Calculations on initially bare hexagonal La2O3(0001) after adsorption of 5.8 HBr per nm² (1.20 nm² cell) with r2SCAN+rVV10 (remark: a rebuilt layer, which a real surface needn't reach) yield a q_Br from Bader charge analysis, averaged over added Br with 3 La in the first coordination shell of -0.71 e and a mean length of the Br-La bonds formed by added Br with La coordination number 3 of 3.110 Å.
Calculations on H-terminated 4H-SiC(0001) (one H per top Si) with 6.1 H per nm² replaced by Br (0.98 nm² cell) with r2SCAN+rVV10 (remark: on the hexagonally stacked one of this polytype's two terraces) yield a q_Br from Bader charge analysis, averaged over added Br with 1 Si in the first coordination shell of -0.69 e and a mean length of the Br-Si bonds formed by added Br with Si coordination number 1 of 2.230 Å.
Calculations on Mo(211) + 2.1 N/nm² (adsorbed on the bare surface) (0.97 nm² cell) with r2SCAN+rVV10 (remark: its electronic state is in doubt; r2SCAN+rVV10's magnetism here may be an artefact) yield a q_N from Bader charge analysis, averaged over added N with 4 Mo in the first coordination shell of -1.36 e and a mean length of the N-Mo bonds formed by added N with Mo coordination number 4 of 2.074 Å.
Calculations on Ge(111)-H surface (one H on each top Ge atom) at an adsorbed HCl coverage of 3.2 per nm² (1.25 nm² cell) with r2SCAN+rVV10 (remark: a rebuilt layer, which a real surface needn't reach) yield a q_Cl from Bader charge analysis, averaged over added Cl with 1 Ge in the first coordination shell of -0.57 e and a mean length of the Cl-Ge bonds formed by added Cl with Ge coordination number 1 of 2.197 Å.
Calculations on Ag(111) + 10.4 S/nm² (adsorbed on the bare surface) (0.86 nm² cell) with r2SCAN+rVV10 (remark: a rebuilt layer, which a real surface needn't reach) yield a mean net Bader charge on added S coordinated to 6 Ag and lying more than 0.6 Å below at least one of them of -0.70 e and an average S-Ag bond length for added S bonded to 6 Ag (at least one of them more than 0.6 Å above the S) of 2.644 Å.
With r2SCAN+rVV10, we obtain for HF-treated Al2O3(1-102) (alpha phase, bare before treatment, 4.1 molecules adsorbed per nm²) (1.22 nm² cell) a q_H from Bader charge analysis, averaged over added H with 1 O in the first coordination shell of 0.65 e and a mean length of the H-O bonds formed by added H with O coordination number 1 of 0.987 Å.
With r2SCAN+rVV10, we obtain for initially clean ZrN(100) with 1.2 nm⁻² N exchanged for O (0.84 nm² cell) a q_O from Bader charge analysis, averaged over added O with 5 Zr in the first coordination shell of -1.51 e and a mean length of the O-Zr bonds formed by added O with Zr coordination number 5 of 2.373 Å.
With r2SCAN+rVV10, we obtain for GaN(10-10), with one OH on each top Ga and one H on each top N, after adsorbing 8.1 HF per nm² (0.99 nm² cell) (remark: a rebuilt layer, which a real surface needn't reach) a q_H from Bader charge analysis, averaged over added H with 1 N in the first coordination shell of 0.47 e and a mean length of the H-N bonds formed by added H with N coordination number 1 of 1.026 Å.
Calculations on Pd(111) + 22.9 O/nm² (adsorbed on the bare surface) (0.79 nm² cell) with r2SCAN+rVV10 (remark: a rebuilt layer, which a real surface needn't reach; its electronic state is in doubt; r2SCAN+rVV10's magnetism here may be an artefact) yield a q_O from Bader charge analysis, averaged over added O with 3 Pd in the first coordination shell of -0.79 e and a mean length of the O-Pd bonds formed by added O with Pd coordination number 3 of 1.967 Å.